DFT results

When Sm2Rh3Ge [No. 166] is calculated with r²SCAN, the nearest neighbours (Rh–Ge) is 2.56 Å and the nearest neighbours (Sm–Rh) is 2.92 Å. When Rh2Se3 [R-3c] is calculated with r²SCAN, the nearest neighbours (Rh–Se) is 2.47 Å. We ran r²SCAN on Pt6CuSb [P4/mmm] and found that its nearest neighbours (Pt–Cu) is 2.73 Å, its nearest neighbours (Pt–Pt) is 2.73 Å and its nearest neighbours (Pt–Sb) is 2.79 Å. We ran r²SCAN on Sc3NiRu2Sn3 [P-62m] and found that its nearest neighbours (Ni–Sn) is 2.61 Å, its nearest neighbours (Ru–Sn) is 2.76 Å and its nearest neighbours (Sc–Ru) is 2.85 Å. When (CS2)(S12) [R-3m] is calculated with r2SCAN+rVV10, the nearest neighbours (C–S) is 1.55 Å and the nearest neighbours (S–S) is 2.06 Å. When MgVCoRu [F-43m] is calculated with r²SCAN, the nearest neighbours (Mg–Co) is 2.56 Å, the nearest neighbours (Mg–Ru) is 2.56 Å and the nearest neighbours (V–Co) is 2.56 Å. When ScPd2Al2 [No. 12] is calculated with r²SCAN, the nearest neighbours (Pd–Al) is 2.51 Å and the nearest neighbours (Sc–Pd) is 2.79 Å. We ran r²SCAN on CaMg2Si2 [No. 139] and found that its nearest neighbours (Si–Si) is 2.39 Å, its nearest neighbours (Mg–Si) is 2.71 Å and its nearest neighbours (Ca–Si) is 3.32 Å. We ran r²SCAN on Sc2BiP [R-3m] and found that its nearest neighbours (Sc–P) is 2.68 Å and its nearest neighbours (Sc–Bi) is 2.99 Å. When BaMgGeSe4 [No. 11] is calculated with r2SCAN+rVV10, the nearest neighbours (Ge–Se) is 2.33 Å, the nearest neighbours (Mg–Se) is 2.57 Å and the nearest neighbours (Ba–Se) is 3.21 Å. When Zr3NiGa3 [C2/m] is calculated with r²SCAN, the nearest neighbours (Ni–Ga) is 2.35 Å, the nearest neighbours (Ga–Ga) is 2.51 Å and the nearest neighbours (Zr–Ga) is 2.77 Å. We ran r2SCAN+rVV10 on KMgScCl6 [No. 163] and found that its nearest neighbours (Sc–Cl) is 2.49 Å, its nearest neighbours (Mg–Cl) is 2.50 Å and its nearest neighbours (K–Cl) is 3.08 Å. When Zr3Zn [No. 123] is calculated with r²SCAN, the nearest neighbours (Zr–Zn) is 2.91 Å and the nearest neighbours (Zr–Zr) is 3.18 Å. We ran r2SCAN+rVV10 on Au3In2Bi2 [C2/m] and found that its nearest neighbours (Au–Au) is 2.81 Å, its nearest neighbours (Au–In) is 2.81 Å and its nearest neighbours (Au–Bi) is 2.85 Å. We ran r2SCAN+rVV10 on C8H20AlN3 [No. 2] and found that its nearest neighbours (H–C) is 1.09 Å, its nearest neighbours (N–C) is 1.44 Å and its nearest neighbours (Al–C) is 1.97 Å. When gamma-AlH3 is calculated with r²SCAN, the nearest neighbours (Al–H) is 1.68 Å. We ran r²SCAN on K2ZnP4O12 [No. 9] and found that its nearest neighbours (P–O) is 1.47 Å, its nearest neighbours (Zn–O) is 2.02 Å and its nearest neighbours (K–O) is 2.62 Å. We ran r2SCAN+rVV10 on Fr2PdH4 [No. 136] and found that its nearest neighbours (Pd–H) is 1.65 Å and its nearest neighbours (Fr–H) is 3.18 Å. We ran r²SCAN on Pd2PtSb [No. 123] and found that its nearest neighbours (Pd–Pd) is 2.84 Å and its nearest neighbours (Pt–Sb) is 2.84 Å. When V12MnGa3 [No. 47] is calculated with r²SCAN, the nearest neighbours (V–V) is 2.27 Å, the nearest neighbours (V–Mn) is 2.60 Å and the nearest neighbours (V–Ga) is 2.65 Å. We ran r²SCAN on Tl2TiBr2F4 [No. 139] and found that its nearest neighbours (Ti–F) is 1.85 Å, its nearest neighbours (Ti–Br) is 2.57 Å and its nearest neighbours (Tl–F) is 3.30 Å. When NiSn3(PO4)4 [No. 6] is calculated with r2SCAN+U, the nearest neighbours (P–O) is 1.49 Å, the nearest neighbours (Ni–O) is 1.99 Å and the nearest neighbours (Sn–O) is 2.00 Å. We ran r²SCAN on AgCuSbO4 [Imma] and found that its nearest neighbours (Cu–O) is 1.99 Å, its nearest neighbours (Sb–O) is 2.01 Å and its nearest neighbours (Ag–O) is 2.24 Å. When Sc4PtGa3 [No. 25] is calculated with r²SCAN, the nearest neighbours (Ga–Ga) is 2.63 Å, the nearest neighbours (Pt–Ga) is 2.70 Å, the nearest neighbours (Sc–Pt) is 2.74 Å and the nearest neighbours (Sc–Ga) is 2.79 Å. We ran r2SCAN+rVV10 on CsNpSe2F [No. 11] and found that its nearest neighbours (Np–F) is 2.11 Å, its nearest neighbours (Np–Se) is 2.80 Å and its nearest neighbours (Cs–F) is 2.90 Å. When alpha-Mn2V2O7 is calculated with r2SCAN+U, the nearest neighbours (V–O) is 1.65 Å and the nearest neighbours (Mn–O) is 2.01 Å. We ran r2SCAN+rVV10 on Cs3TeO4Cl [No. 215] and found that its nearest neighbours (Te–O) is 1.83 Å and its nearest neighbours (Cs–Cl) is 3.21 Å. We ran r²SCAN on Y2CoP [No. 38] and found that its nearest neighbours (Co–P) is 2.49 Å, its nearest neighbours (Y–Co) is 2.88 Å and its nearest neighbours (Y–P) is 2.88 Å. We ran r²SCAN on NaLiHSiB3O8 [No. 14] and found that its nearest neighbours (H–O) is 0.97 Å, its nearest neighbours (B–O) is 1.36 Å, its nearest neighbours (Si–O) is 1.62 Å, its nearest neighbours (Li–O) is 1.88 Å and its nearest neighbours (Na–O) is 2.25 Å. We ran r²SCAN on BaZnIn2Sn [No. 107] and found that its nearest neighbours (Zn–Sn) is 2.69 Å, its nearest neighbours (Zn–In) is 2.78 Å and its nearest neighbours (Ba–Sn) is 3.66 Å. When CsK2At3 [P-3m1] is calculated with r2SCAN+rVV10, the nearest neighbours (K–At) is 3.61 Å and the nearest neighbours (Cs–At) is 3.88 Å. We ran r²SCAN on Ba2La2ZnW2O12 [No. 148] and found that its nearest neighbours (W–O) is 1.85 Å, its nearest neighbours (Zn–O) is 2.11 Å, its nearest neighbours (La–O) is 2.47 Å and its nearest neighbours (Ba–O) is 2.67 Å.